SevenNet-0 (machine-learned potential) gives SrMnRhAs2 (F222) an enthalpy of formation of -0.7 eV per atom.

vdW-DF3-opt2 gives Zr3C2 (P-3m1) an enthalpy of formation of -0.8 eV per atom.

r2SCAN+D3(BJ) predicts that Ba<sub>3</sub>SrTe<sub>2</sub>Br<sub>4</sub> (No. 6) has an enthalpy of formation of -2.4 eV per atom.

r2SCAN+rVV10 gives HfTaAl<sub>2</sub> (No. 65) (remark: doubtful: it includes the strain energy of another functional's geometry) an enthalpy of formation of -0.3 eV per atom.

PBEsol gives ZnSc2Zr (P4/mmm) an enthalpy of formation of -0.2 eV per atom.

HSE06 predicts that Mg4Sn3GeAs8 (P1) (remark: doubtful: two programs disagree under PBEsol) has an enthalpy of formation of -0.4 eV per atom.

PBEsol predicts that Ga<sub>2</sub>Al<sub>2</sub>B<sub>2</sub>Sb<sub>5</sub>P (No. 5) has an enthalpy of formation of 0.2 eV per atom.

MS-PBEl predicts that Ta6CuSn (Pm-3) has an enthalpy of formation of 0.1 eV per atom.

PBEsol gives Ti<sub>3</sub>Co<sub>6</sub>NiPt<sub>2</sub> (No. 12) an enthalpy of formation of -0.5 eV per atom.

SevenNet-l3i5 (machine-learned potential) predicts that ZrAuHg<sub>4</sub> (No. 191) has an enthalpy of formation of 0.0 eV per atom.

TM gives SrHfNb2O8 (P-3m1) an enthalpy of formation of -3.0 eV per atom.

LDA gives RbLiS (No. 216) an enthalpy of formation of -1.1 eV per atom.